Crystal & Case & Method & C-H distance at the transition state (a bond that the reaction breaks) [Å] & Lower bound on the transition state's imaginary frequency [cm-1] & Zero-point correction to the transition-state energy (relative to the separated reactants) [eV] \\
\hline
bare (0001) face of ruthenium & reaction Hacac → C5H7O2* + H* (by C-H scission; Hacac = acetylacetone (enol)), 1.01 nm² cell & r²SCAN+rVV10 & 1.39 & 690 & -0.16 \\
bare (110) face of tungsten & reaction Ru(C6H6)(chd) → C12H13Ru* + H* (by C-H scission; Ru(C6H6)(chd) = (benzene)(1,3-cyclohexadiene)ruthenium), 1.13 nm² cell & r²SCAN+rVV10 & 1.51 & 904 & -0.43 \\